First-principles data

V2PdPt3 (space group Pmm2), (110) surface, V2PdPt3 termination above V2PdPt3 / DFT (r2SCAN) / surface energy 1.98 J/m2
cryolite-type sodium hexafluoroscandate, (10-1) surface, F termination above F / DFT (r2SCAN) / surface energy 0.53 J/m2
AuCu3-type ScIn3 (space group Pm-3m), (110) surface, ending in half a plane of In over ScIn / DFT (r2SCAN) / surface energy 0.76 J/m2
o-phosphorus(V) oxide, (010) surface, O termination above P / DFT (r2SCAN) / surface energy 1.05 J/m2